{"compound": "Si0.5Ge0.5(100)-(2×1), with one H on each dimer atom, after adsorbing 13.1 O per nm²", "system": "removal of one surface atom as SiO(g), 1.23 nm² cell", "method": "RPBE//r²SCAN+rVV10", "remark": "not checked against measurements; a rebuilt layer, which a real surface needn't reach; an upper bound; one random arrangement of the alloy", "removal energy (at the easiest site found, with any ligands taken from the surface) [eV]": 3.29}
{"compound": "Ge(110) terminated with 1 ML H (one per top Ge atom) and loaded with 2.2 HCl/nm²", "system": "removal of one surface atom as GeCl2(g), 1.36 nm² cell", "method": "r²SCAN+rVV10", "remark": "not checked against measurements; a rebuilt layer, which a real surface needn't reach; an upper bound", "removal energy (at the easiest site found, with any ligands taken from the surface) [eV]": 3.74}
{"compound": "H-terminated 4H-SiC(0001) (one H per top Si) with 6.1 H per nm² replaced by Cl", "system": "removal of one surface atom as SiCl4(g), 0.98 nm² cell", "method": "rev-vdW-DF2//r²SCAN+rVV10", "remark": "not checked against measurements; an upper bound; on the hexagonally stacked one of this polytype's two terraces", "removal energy (at the easiest site found, with any ligands taken from the surface) [eV]": 9.00}
{"compound": "GaAs(110) + 1.5 Br/nm² (adsorbed on the bare surface)", "system": "removal of one surface atom as GaBr(g), 1.35 nm² cell", "method": "RPBE//r²SCAN+rVV10", "remark": "not checked against measurements; an upper bound", "removal energy (at the easiest site found, with any ligands taken from the surface) [eV]": 1.30}